compound	space group	functional	formation energy from the elements [eV/atom]
Hg3AsS4Br	#186	DFT (PBE)	-0.21